Computed values

Q: What does RPBE-D3(0) on r2SCAN+rVV10 geometries give for a free-standing h-BN monolayer with one O₂ molecule on it and a four-atom pore (one N and its three neighbours removed) whose 6 edge atoms are replaced by O (remark: r2SCAN+rVV10 missed its lab check on the few such cases measured; partly strain, at r2SCAN+rVV10's lattice constant)?
A: The energy at the translocation transition state relative to the isolated gas species and membrane is 0.78 eV and the energy difference between the permeation transition state and the physisorbed state is 0.87 eV.

Task: estimate the rev-vdW-DF2 on r2SCAN+rVV10 geometries result for one H2O molecule on free-standing graphene with a six-atom hole (one ring) whose 6 rim atoms are replaced by O (remark: r2SCAN+rVV10 missed its lab check on the few such cases measured; partly strain, at r2SCAN+rVV10's lattice constant).
Answer: energy at the translocation transition state relative to the isolated gas species and membrane 0.013 eV and energy difference between the permeation transition state and the physisorbed state 0.289 eV